* Sr16Ru15O48 [P-1], (001) surface: r2SCAN meta-GGA (remark: on the SrO side of (001), next to O and Sr) dissociative chemisorption energy of H<sub>2</sub> with fragments on neighbouring sites at the r²SCAN level -0.05 eV
* Zr4BN2 [Cmcm], (023) surface: r2SCAN meta-GGA (remark: on (023), next to Zr) dissociative chemisorption energy of H<sub>2</sub> with fragments on neighbouring sites at the r²SCAN level -1.94 eV
* CaNi3 [R-3m], (0001) surface: r2SCAN meta-GGA (remark: on (0001), next to Ca and Ni) dissociative chemisorption energy of H<sub>2</sub> with fragments on neighbouring sites at the r²SCAN level -1.25 eV
* rocksalt OSc, (100) surface plane: r2SCAN meta-GGA (remark: on (100), next to Sc) dissociative chemisorption energy of H<sub>2</sub> with fragments on neighbouring sites at the r²SCAN level -1.62 eV
* CoLa<sub>6</sub>Pd<sub>2</sub> [P2<sub>1</sub>/c], (011) surface plane: r2SCAN meta-GGA (remark: on (011), next to La and Pd) dissociative chemisorption energy of H<sub>2</sub> with fragments on neighbouring sites at the r²SCAN level -1.15 eV
* chalcopyrite BeP<sub>2</sub>Sn, (102) surface plane: r2SCAN meta-GGA (remark: on (102), next to P and Sn) dissociative chemisorption energy of H<sub>2</sub> with fragments on neighbouring sites at the r²SCAN level -1.35 eV
* AuInNi [Imma], (011) surface plane: r2SCAN meta-GGA (remark: on (011), next to Au and Ni) dissociative chemisorption energy of H<sub>2</sub> with fragments on neighbouring sites at the r²SCAN level -0.89 eV
* Fe<sub>3</sub>Ir<sub>5</sub> [Cmmm], (221) surface plane: r2SCAN meta-GGA (remark: on (221), next to Ir) dissociative chemisorption energy of H<sub>2</sub> with fragments on neighbouring sites at the r²SCAN level -1.26 eV
* NbO<sub>4</sub>Sr<sub>2</sub> [I4/mmm], (101) surface plane: r2SCAN meta-GGA (remark: on (101), next to Nb and Sr) dissociative chemisorption energy of H<sub>2</sub> with fragments on neighbouring sites at the r²SCAN level -2.59 eV
* Mg2Pd4CdTl [Pbam], (041) surface: r2SCAN meta-GGA (remark: on (041), next to Pd) dissociative chemisorption energy of H<sub>2</sub> with fragments on neighbouring sites at the r²SCAN level -0.75 eV
* AuCu<sub>6</sub> [R-3m], (10-17) surface plane: r2SCAN meta-GGA (remark: on (10−17), next to Au and Cu) dissociative chemisorption energy of H<sub>2</sub> with fragments on neighbouring sites at the r²SCAN level -0.49 eV
* CdCu<sub>2</sub>GeSTe<sub>3</sub> [Cm], (010) surface plane: r2SCAN meta-GGA (remark: on (010), next to Cd, Cu and Te) dissociative chemisorption energy of H<sub>2</sub> with fragments on neighbouring sites at the r²SCAN level 0.48 eV
* Ag2CdSiTe4 [I-4], (110) surface: r2SCAN meta-GGA (remark: on (110), next to Ag, Cd and Te) dissociative chemisorption energy of H<sub>2</sub> with fragments on neighbouring sites at the r²SCAN level 0.36 eV
* Ti4NbN4 [I4/m], (001) surface: r2SCAN meta-GGA (remark: on (001), next to Nb and Ti) dissociative chemisorption energy of H<sub>2</sub> with fragments on neighbouring sites at the r²SCAN level -0.47 eV
* LaMn<sub>2</sub>NP [Cmcm], (112) surface plane: r2SCAN meta-GGA (remark: on (112), next to La and Mn) dissociative chemisorption energy of H<sub>2</sub> with fragments on neighbouring sites at the r²SCAN level -0.73 eV
* Ta2Co [I4/mcm], (211) surface: r2SCAN meta-GGA (remark: on (211), nearest to Ta) dissociative chemisorption energy of H<sub>2</sub> with fragments on neighbouring sites at the r²SCAN level -1.01 eV